Calculated properties

C<sub>2</sub>H<sub>2</sub> on Ru(10-11); rev-vdW-DF2; shortest C–Ru bond length between adsorbate and surface: 2.12 Å; intramolecular C–H bond length of the adsorbed species: 1.10 Å; adsorbate C–C bond length: 1.44 Å